HSE06 gives CeCl6KNa (Cm, monoclinic) a theoretical lowest direct bandgap of 3.396 eV. B3PW91 gives SiSn (P63mc) (+2% biaxial strain in the (0001) plane) a theoretical lowest direct bandgap of 0.859 eV. evGW0@r2SCAN gives ordered SnTe0.25S1.75 (P3m1, trigonal) (+1.5% biaxial strain in the (0001) plane) a theoretical lowest direct bandgap of 1.875 eV. OFR2 gives ordered Cu2HgSi0.5Ge0.5S2Se2 (P1, triclinic) (at 4 GPa) a theoretical lowest direct bandgap of 0.216 eV. HSE06 predicts that Pb3Sn3Se2Te4 (C2/m) has a theoretical lowest direct bandgap of 0.361 eV. r2SCANh predicts that tetragonal scheelite BiVO4 (I41/a) (-3% uniaxial strain along [001]) has a theoretical lowest direct bandgap of 3.275 eV. HSE06@PBE gives MgZnSe2 (P3m1) (+3% uniaxial strain along [0001]) a theoretical lowest direct bandgap of 2.512 eV. HSE06 gives CsGaHg2Te4 (I222, orthorhombic) (on the lattice of CsHg2InTe4) a theoretical lowest direct bandgap of 2.114 eV. HSE06 gives C3Ge4Si (P-6m2, hexagonal) a theoretical lowest direct bandgap of 0.671 eV. HSE06@PBE gives ordered In0.25Al0.75N (Pm, monoclinic) a theoretical lowest direct bandgap of 3.328 eV. HSE06 predicts that YInPb2O7 (Imma) has a theoretical lowest direct bandgap of 1.558 eV and a harmonic average of the effective mass of holes over crystal directions of 0.894 m0. r2SCAN gives ordered Mg0.75Hg0.25Se (Pmm2, orthorhombic) a theoretical lowest direct bandgap of 1.785 eV.